Simulation summary

crystal  space group  case  functional  electron work function [eV]
Nb2W3  C2/m  (110) surface, 8.5 Å film  GGA-PBEsol  4.37